MGGAC gives PtPdCaGe2 (space group I-4m2) a density of states N(E) averaged over approximately E_F ± 0.2 eV of 0.479 states/eV per atom.